DFT results

Calculations on a (100) slab of Ta₈Sn (space group I4/mmm) (thickness t = 9.8 Å) with DFT-r2SCAN yield a density of states within about 0.2 eV of the Fermi level of 1.004 states/eV per atom.